Task: estimate the PBEsol (partly with r²SCAN force constants) + T-matrix and Boltzmann transport result for interstitial Zn (Zn(i)) in zinc blende GaP [F-43m] (N_defect = 1e20 cm^-3, charge state +2, free-carrier scattering omitted) (remark: the same calculation in r2SCAN missed its lab check on dopants that give free carriers; the defect's scattering is probably a little low).
Answer: reduction of the lattice thermal conductivity at 300 K 61 % and added thermal resistivity at 300 K 16 m K/kW

Task: estimate the r²SCAN + T-matrix and Boltzmann transport result for Si on N's site in BN [F-43m] (charge -1, no free-carrier scattering, 1e20 defects/cm³) (remark: this method missed its lab check on dopants that give free carriers; the defect's scattering is probably a little low).
Answer: reduction of the lattice thermal conductivity at 300 K 41 % and added thermal resistivity at 300 K 0.85 m K/kW

Task: estimate the r²SCAN + T-matrix and Boltzmann transport result for substitutional Li on the Si site (Li(Si)) in 4H-SiC [P6_3mc] (4H polytype, quasicubic silicon site, -3 charge state, defect density 1 × 10²⁰ cm⁻³, without phonon-electron scattering, orientational average) (remark: this method missed its lab check on dopants that give free carriers; the defect's scattering is probably a little low).
Answer: reduction of the lattice thermal conductivity at 300 K 35 % and added thermal resistivity at 300 K 1.2 m K/kW

Q: What does r²SCAN + T-matrix and Boltzmann transport give for substitutional S on the O site (S(O)) in wurtzite ZnO [P6_3mc] (isotropic average, with 1e20 neutral defects per cm³) (remark: this method missed its lab check)?
A: The reduction of the lattice thermal conductivity at 300 K is 18 % and the added thermal resistivity at 300 K is 4.6 m K/kW.

Q: What does PBEsol (partly with r²SCAN force constants) + T-matrix and Boltzmann transport give for Hf on Al's site in wurtzite AlN [P63mc] (charge +1, no free-carrier scattering, 1e20 defects/cm³, averaged over directions) (remark: the same calculation in r2SCAN missed its lab check on dopants that give free carriers; the defect's scattering is probably a little low)?
A: The reduction of the lattice thermal conductivity at 300 K is 66 % and the added thermal resistivity at 300 K is 6.3 m K/kW.

Task: estimate the HSE06 (partly with r²SCAN force constants) + T-matrix and Boltzmann transport result for substitutional Cu on the Mg site (Cu(Mg)) in rock salt MgO (N_defect = 1e20 cm^-3, charge state -1, free-carrier scattering omitted) (remark: the same calculation in r2SCAN missed its lab check on dopants that give free carriers; the defect's scattering is probably a little low).
Answer: reduction of the lattice thermal conductivity at 300 K 19 % and added thermal resistivity at 300 K 4.2 m K/kW

Q: What does r²SCAN + T-matrix and Boltzmann transport give for a substitutional Sc dopant (Sc(C)) in cubic diamond (C) (N_defect = 1e20 cm^-3, charge state +1, free-carrier scattering omitted) (remark: this method missed its lab check on dopants that give free carriers; rough, as its electronic state depends on the k-points)?
A: The reduction of the lattice thermal conductivity at 300 K is 80 % and the added thermal resistivity at 300 K is 1.7 m K/kW.

Task: estimate the r²SCAN + T-matrix and Boltzmann transport result for substitutional F on the As site (F(As)) in zinc blende GaAs (charge state 0, off-center F resembling a vacancy-interstitial pair, defect density 1e20 cm⁻³) (remark: this method missed its lab check).
Answer: reduction of the lattice thermal conductivity at 300 K 54 % and added thermal resistivity at 300 K 27 m K/kW

Q: What does PBEsol (partly with r²SCAN force constants) + T-matrix and Boltzmann transport give for substitutional C on the As site (C(As)) in cubic BAs (N_defect = 1e20 cm^-3, charge state -1, free-carrier scattering omitted) (remark: the same calculation in r2SCAN missed its lab check on dopants that give free carriers; from a small supercell, whose images affect the defect strongly)?
A: The reduction of the lattice thermal conductivity at 300 K is 83 % and the added thermal resistivity at 300 K is 3.9 m K/kW.

Q: What does PBEsol (partly with r²SCAN force constants) + T-matrix and Boltzmann transport give for interstitial C in zinc-blende BP [F-43m] (charge +1, 1 unpaired electron, no free-carrier scattering, 1e20 defects/cm³) (remark: the same calculation in r2SCAN missed its lab check on dopants that give free carriers; leaves out scattering by the defect's spin or reorientation; from a small supercell, whose images affect the defect strongly)?
A: The reduction of the lattice thermal conductivity at 300 K is 64 % and the added thermal resistivity at 300 K is 3.6 m K/kW.

Q: What does r²SCAN + T-matrix and Boltzmann transport give for Zr on Al's site in alpha-Al2O3 [R-3c] (charge +1, no free-carrier scattering, 1e20 defects/cm³, averaged over directions) (remark: this method missed its lab check on dopants that give free carriers; the defect's scattering is probably a little low)?
A: The reduction of the lattice thermal conductivity at 300 K is 27 % and the added thermal resistivity at 300 K is 9.5 m K/kW.

Task: estimate the PBEsol (partly with r²SCAN force constants) + T-matrix and Boltzmann transport result for substitutional As on the In site (As(In)) in bixbyite In2O3 [Ia-3] (1 × 10²⁰ cm⁻³ defects in the +2 charge state on S6 indium sites, excluding phonon scattering by free carriers) (remark: the same calculation in r2SCAN missed its lab check on dopants that give free carriers; the defect's scattering is probably a little low).
Answer: reduction of the lattice thermal conductivity at 300 K 7.9 % and added thermal resistivity at 300 K 6.7 m K/kW